Calculated properties

[PBEsol] NaY2S3 (P-3m1): magnetic moment = 0.0 μ_B/atom
[PBEsol] ZrCoSi (P-62m): magnetic moment = 0.0 μ_B/atom
[r2SCAN] V2S3 (P21/m): magnetic moment = 0.0 μ_B/atom
[r2SCAN+rVV10] Cd3ZnTe2Se2 (Pmn21): magnetic moment = 0.0 μ_B/atom
[r2SCAN] Nb3GaSi5 (C2): magnetic moment = 0.0 μ_B/atom
[r2SCAN] Ba3CaCu5Ag (P21/m): magnetic moment = 0.0 μ_B/atom
[r2SCAN] KTaAs2 (R-3m): magnetic moment = 0.0 μ_B/atom
[HSE06] Cs2KLaH6 (Fm-3m): magnetic moment = 0.0 μ_B/atom
[r2SCAN] W2CoGa (P4/nmm) (remark: the magnetic order is undecided): magnetic moment = 0.5 μ_B/atom
[HSEsol] Li2SeBr6 (P42/mnm): magnetic moment = 0.0 μ_B/atom
[r2SCAN] LiPa2TaO8 (P-42m): magnetic moment = 0.0 μ_B/atom
[r2SCAN] HfO2 (C2/m): magnetic moment = 0.0 μ_B/atom
[r2SCAN] MgRu2Ge2 (I4/mmm): magnetic moment = 0.0 μ_B/atom
[r2SCAN+U+rVV10] Sr2Ti6O13 (C2/m): magnetic moment = 0.0 μ_B/atom
[r2SCAN] Nb2WO8 (Pmmn): magnetic moment = 0.0 μ_B/atom
[r2SCAN+D4] AlIrTe4 (P2/m): magnetic moment = 0.0 μ_B/atom
[HSE06+D3] monoclinic GaTe: magnetic moment = 0.0 μ_B/atom
[r2SCAN] Cs6Cu3FeTa2Se4S8 (Fddd): magnetic moment = 0.1 μ_B/atom
[HSE06+D3] Ba2Sr2Cu2MgScO5TeSeF (Pmma): magnetic moment = 0.0 μ_B/atom
[r2SCAN] Mn6Ge2B (Fm-3m): magnetic moment = 0.0 μ_B/atom
[r2SCAN] HfFeAl (P-62m): magnetic moment = 0.1 μ_B/atom
[r2SCAN] La2Ce4O11 (C2/m): magnetic moment = 0.0 μ_B/atom
[r2SCAN] Ca6Y4CoNi15GaSi3 (P-1) (remark: the magnetic order is undecided): magnetic moment = 0.0 μ_B/atom
[r2SCAN] CaSm2NiO6 (P21/c) (remark: 4f moments left out): magnetic moment = 0.0 μ_B/atom